* MoSeTe, sheet, -2.4% biaxial strain in its plane: DFT (PBEsol) lowest q = 0 optical phonon frequency ν_opt (minus sign if imaginary) 138.0 cm-1
* LiKSe (P4/nmm), -0.8% axial strain in the [100] direction: PBE+D4 lowest q = 0 optical phonon frequency ν_opt (minus sign if imaginary) 91.20 cm-1, direction-averaged optical dielectric constant 4.054, long-wavelength index of refraction (isotropic average) 2.014